Simulation summary

formula  symmetry  case  functional  Seebeck coefficient with 10¹⁹ electrons per cm³ at 600 K from the bands alone [μV/K]  conductivity mass with 10¹⁹ electrons per cm³ at 600 K [mₑ]  complexity factor with 10¹⁹ electrons per cm³ at 600 K  peak power factor with electrons at 600 K for 10 fs [μW/(cm K²)]  peak power factor with electrons at 600 K for 10 fs along the best axis [μW/(cm K²)]  ratio of the best axis's peak power factor with electrons at 600 K to the worst axis's at that doping
Na2PdO2  Immm  temperature: 600, bands: hse06, doping: 19  Boltzmann transport at a constant relaxation time (r²SCAN's bands fitted to HSE06's, with spin-orbit coupling)  -477  1.09  2.6  32.4  67.0  9.1
orthorhombic Cu2CdGeTe2Se2  Fmm2  temperature: 600, bands: hse06, doping: 19  Boltzmann transport at a constant relaxation time (r²SCAN's bands fitted to HSE06's, with spin-orbit coupling)  -230  0.23  1.4  8.2  10.1  1.4